1. rutile SnO2 (P42/mnm), Ni on Sn's site, charge +1, spin 1/2, about C2v symmetry, nucleus: Sn with 6 O at 2.05 to 2.11 Å, 4.13 Å from the atom with the most spin, mean of 4 alike: r2SCAN on HSE06 geometries (remark: the isotropic part lacks core polarization) Fermi contact term of the ¹¹⁹Sn hyperfine interaction 17.3 MHz, anisotropic ¹¹⁹Sn hyperfine coupling constant b (A∥ = a + 2b) -0.35 MHz